DFT-r2SCAN predicts that LiO2 (P21/c) has an O 2p PDOS at EF (states/eV/O atom) of 0.12.

DFT-r2SCAN predicts that Y5MgZn4 (P4/mmm) has an Y 4d PDOS at EF (states/eV/Y atom) of 1.50 and a Zn 3d PDOS at EF (states/eV/Zn atom) of 0.026.

DFT-r2SCAN gives MgRh2Sb (I4/mmm) a Rh 4d PDOS at EF (states/eV/Rh atom) of 0.41, a Sb 5s PDOS at EF (states/eV/Sb atom) of 0.069 and a Sb 5p PDOS at EF (states/eV/Sb atom) of 0.27.

DFT-r2SCAN predicts that Sc3Ni4Zn4 (Immm) has a Sc 3d PDOS at EF (states/eV/Sc atom) of 0.76, a Ni 3d PDOS at EF (states/eV/Ni atom) of 0.34 and a Zn 3d PDOS at EF (states/eV/Zn atom) of 0.009.

r2SCAN+rVV10 predicts that Eu3Si2As4 (P21/c) has a Eu 5d PDOS at EF (states/eV/Eu atom) of 0.094, a Eu 4f PDOS at EF (states/eV/Eu atom) of 0.86, a Si 3p PDOS at EF (states/eV/Si atom) of 0.020, an As 4s PDOS at EF (states/eV/As atom) of 0.003 and an As 4p PDOS at EF (states/eV/As atom) of 0.053.

DFT-r2SCAN predicts that La4Pt3Te (P63/mmc) has a La 5d PDOS at EF (states/eV/La atom) of 0.23, a La 4f PDOS at EF (states/eV/La atom) of 0.038, a Pt 5d PDOS at EF (states/eV/Pt atom) of 0.019, a Te 5s PDOS at EF (states/eV/Te atom) of 0.015 and a Te 5p PDOS at EF (states/eV/Te atom) of 0.031.

DFT-r2SCAN predicts that Pd7Ga3 (C2/m) has a Pd 4d PDOS at EF (states/eV/Pd atom) of 0.20, a Ga 4s PDOS at EF (states/eV/Ga atom) of 0.068 and a Ga 4p PDOS at EF (states/eV/Ga atom) of 0.27.

DFT-r2SCAN gives Ba2NiSi3 (Fmmm) a Ba 5d PDOS at EF (states/eV/Ba atom) of 0.60, a Ni 3d PDOS at EF (states/eV/Ni atom) of 0.95 and a Si 3p PDOS at EF (states/eV/Si atom) of 0.58.

DFT-r2SCAN gives Sr2AgZn (Fm-3m) a Sr 4d PDOS at EF (states/eV/Sr atom) of 1.00, an Ag 4d PDOS at EF (states/eV/Ag atom) of 0.047 and a Zn 3d PDOS at EF (states/eV/Zn atom) of 0.006.

r2SCAN+rVV10 gives Na3PaNp2Te6 (C2/m) a Pa 6d PDOS at EF (states/eV/Pa atom) of 0.44, a Pa 5f PDOS at EF (states/eV/Pa atom) of 2.64, a Np 6d PDOS at EF (states/eV/Np atom) of 0.58, a Np 5f PDOS at EF (states/eV/Np atom) of 0.31, a Te 5s PDOS at EF (states/eV/Te atom) of 0.004 and a Te 5p PDOS at EF (states/eV/Te atom) of 0.048.

r2SCAN+rVV10 predicts that Rb4CrNp3S8 (R-3m) has a Cr 3d PDOS at EF (states/eV/Cr atom) of 0.62, a Np 6d PDOS at EF (states/eV/Np atom) of 0.047, a Np 5f PDOS at EF (states/eV/Np atom) of 0.36 and a S 3p PDOS at EF (states/eV/S atom) of 0.073.

DFT-r2SCAN predicts that Y3NiSe2 (Immm) has an Y 4d PDOS at EF (states/eV/Y atom) of 0.66, a Ni 3d PDOS at EF (states/eV/Ni atom) of 0.19 and a Se 4p PDOS at EF (states/eV/Se atom) of 0.060.